Computed values

rhombohedral Hf3Te4 [R-3m], -1.5% equibiaxial strain in (0001) by PBE+D3(BJ) → volume per atom 26.3 Å^3/atom
rhombohedral PdAu [R-3m], -1.5% equibiaxial strain in (10-10) by PET-OMAD-S (machine-learned potential) → strain-induced change in total energy 4.431 meV/atom, average in-plane stress (tensile positive) -3.066 GPa
cubic AlCu [Pm-3m] by DFT (PBE) → density of states N(E) averaged over approximately EF ± 0.2 eV 0.339 states/eV per atom, mean carrier speed at the Fermi energy 9.041 10⁵ m/s, relative energy vs. the P-1 polymorph 68.91 meV/atom
A15 Mo3Ir by DFT-LDA → density of states N(E) averaged over approximately EF ± 0.2 eV 1.174 states/eV per atom
tetragonal MnCo3 [P4/mmm] by SevenNet-l3i5 (machine-learned potential) → isotropic shear modulus μ (Hill approximation) 109.8 GPa, Hill-averaged Young's modulus 305.7 GPa, ω_max(Γ) of the simulation cell 296.9 cm⁻¹, Poisson's ratio (Voigt–Reuss–Hill average) 0.392, longitudinal sound velocity vl (polycrystalline) 8.095 km/s, transverse sound velocity vt of the polycrystalline aggregate 3.409 km/s
rhombohedral GaLuO3 [R3c] by MACE-MPA-0+D3(BJ) (machine-learned potential) → volume per atom 11.3 Å^3/atom
zinc oxide, isolated sheet, under an in-plane biaxial strain of +0.75% by r2SCAN meta-GGA → calculated direct band gap 3.793 eV
orthorhombic HfSnSi2O8 [Immm] by MACE-MPA-0 (machine-learned potential) → min. optical phonon freq. at Γ (imag. as negative) 68.28 cm⁻¹